{"formula": "AlMeCl2 adsorbed on bare Ru(0001)", "case": "coverage 0.99 per nm², reacted: split into AlCH3Cl (on Ru) and Cl (on Ru), 1 Al-Cl bond opened", "xc": "vdW-DF2", "remark": "the same calculation in r2SCAN+rVV10 missed its lab check; counts from the monomer, though the vapour can be largely dimers; other products may be lower", "reactive adsorption energy from the gas (negative if exothermic) [eV]": -1.49}
{"formula": "HCl adsorbed on amorphous Si2N2O with 1.7 NH2, 3.4 OH and 3.4 NH per nm²", "case": "coverage 0.85 per nm², reacted: split into Cl (unbound) and H (on N), 1 Cl-H bond opened", "xc": "RPBE-D3//r²SCAN+rVV10", "remark": "not checked against measurements; one small patch, and a learned potential made the glass; the surface is metastable, as it has a lower form; other products may be lower", "reactive adsorption energy from the gas (negative if exothermic) [eV]": -0.98}
{"formula": "HBr adsorbed on bare β-Si3N4(0001)", "case": "coverage 0.67 per nm², reacted: split into Br (on Si) and H (on N), 1 Br-H bond opened", "xc": "ωB97M-V//r²SCAN+rVV10", "remark": "not checked against measurements; the surface is metastable, as it has a lower form; other products may be lower", "reactive adsorption energy from the gas (negative if exothermic) [eV]": -3.57}
{"formula": "CF3COOH on a TiN(111) slab whose next N layer is fully exchanged for O", "case": "coverage 1.08 per nm², reacted: split into C2O2F3 (on Ti) and H (on O), 1 O-H bond opened", "xc": "vdW-DF2", "remark": "not checked against measurements; an idealized termination; other products may be lower", "reactive adsorption energy from the gas (negative if exothermic) [eV]": -1.73}
{"formula": "SiMe3Cl adsorbed on bare Si(100), with buckled dimers (p(2×2))", "case": "coverage 0.85 per nm², reacted: split into SiC3H9 (on Si) and Cl (on Si), 1 Si-Cl bond opened", "xc": "HSE06-D3//r²SCAN+rVV10", "remark": "the same calculation in r2SCAN+rVV10 missed its lab check; other products may be lower", "reactive adsorption energy from the gas (negative if exothermic) [eV]": -2.53}
{"formula": "SiCl4 adsorbed on fluorinated wurtzite ZnO(10-10), with 11.9 F per nm²", "case": "coverage 0.75 per nm², reacted: split into SiCl3 (on O) and Cl (on Zn), 1 Si-Cl bond opened", "xc": "HSE06-D3//r²SCAN+rVV10", "remark": "not checked against measurements; the surface is metastable, as it has a lower form; other products may be lower", "reactive adsorption energy from the gas (negative if exothermic) [eV]": -1.48}
{"formula": "AlHMe2 adsorbed on Ir(111), with a quarter layer of O in fcc hollows (2×2)", "case": "coverage 0.98 per nm², reacted: split into AlCH3 (on Ir and O), H (on Ir) and CH3 (on O), 1 Al-H and 1 Al-C bonds opened", "xc": "vdW-DF2", "remark": "not checked against measurements; counts from the monomer, though the vapour can be largely dimers", "reactive adsorption energy from the gas (negative if exothermic) [eV]": -3.11}
{"formula": "ClF3 adsorbed on a free monolayer of MoS2, with one top S in 16 missing", "case": "coverage 0.72 per nm², reacted: split into F2Cl (unbound) and F (on Mo), 1 Cl-F bond opened", "xc": "r²SCAN+rVV10", "remark": "not checked against measurements; other products may be lower", "reactive adsorption energy from the gas (negative if exothermic) [eV]": -4.12}
{"formula": "NF3 on fluorinated m-HfO2(001) (7.6 bridging F/nm²)", "case": "coverage 0.95 per nm², reacted: split into NO (with O from the surface, unbound) and 3 × F (on Hf), 3 F-N bonds opened", "xc": "RPBE-D3//r²SCAN+rVV10", "remark": "not checked against measurements; one of several forms of this termination; the surface is metastable, as it has a lower form; other products may be lower", "reactive adsorption energy from the gas (negative if exothermic) [eV]": -4.33}
{"formula": "adsorbed SiCl2 on alpha-cristobalite SiO2(101), 4.9 single SiOH/nm²", "case": "coverage 0.61 per nm², reacted: SiOHCl2 (with OH from the surface, on Si)", "xc": "ωB97M-V//r²SCAN+rVV10", "remark": "the same calculation in r2SCAN+rVV10 missed its lab check; other products may be lower", "reactive adsorption energy from the gas (negative if exothermic) [eV]": -1.61}
{"formula": "BuSH adsorbed on bare RuAl(110)", "case": "coverage 1.00 per nm², reacted: split into C4H9S (on Ru) and H (on Ru), 1 S-H bond opened", "xc": "vdW-DF2", "remark": "the same calculation in r2SCAN+rVV10 missed its lab check; other products may be lower", "reactive adsorption energy from the gas (negative if exothermic) [eV]": -1.97}
{"formula": "HF adsorbed at the bare (100) facet of TaC", "case": "coverage 0.78 per nm², reacted: split into F (on Ta) and H (on Ta), 1 F-H bond opened", "xc": "rev-vdW-DF2", "remark": "the same calculation in r2SCAN+rVV10 missed its lab check; other products may be lower", "reactive adsorption energy from the gas (negative if exothermic) [eV]": -1.58}
{"formula": "H2Se adsorbate on the clean (110) surface of molybdenum", "case": "coverage 0.89 per nm², reacted: split into Se (on Mo) and 2 × H (on Mo), 2 Se-H bonds opened", "xc": "RPBE", "remark": "the same calculation in r2SCAN+rVV10 missed its lab check; other products may be lower", "reactive adsorption energy from the gas (negative if exothermic) [eV]": -4.14}
{"formula": "Zr(NMe2)4 adsorbed on bare rutile TiO2(110)", "case": "coverage 0.87 per nm², reacted: split into ZrC6H18N3 (on O and Ti) and C2H6N (on Ti), 1 Zr-N bond opened", "xc": "RPBE-D3//r²SCAN+rVV10", "remark": "not checked against measurements; depends on the slab's thickness; other products may be lower", "reactive adsorption energy from the gas (negative if exothermic) [eV]": -3.53}
{"formula": "GaEt3 adsorbed on bare Co(0001)", "case": "coverage 1.19 per nm², reacted: split into GaC4H10 (on Co) and C2H5 (on Co), 1 Ga-C bond opened", "xc": "rev-vdW-DF2", "remark": "the same calculation in r2SCAN+rVV10 missed its lab check; other products may be lower", "reactive adsorption energy from the gas (negative if exothermic) [eV]": -2.01}
{"formula": "NO adsorbate on the clean (110) surface of tungsten", "case": "coverage 0.88 per nm², reacted: split into N (on W) and O (on W), 1 N-O bond opened", "xc": "rev-vdW-DF2", "remark": "the same calculation in r2SCAN+rVV10 missed its lab check; other products may be lower", "reactive adsorption energy from the gas (negative if exothermic) [eV]": -7.28}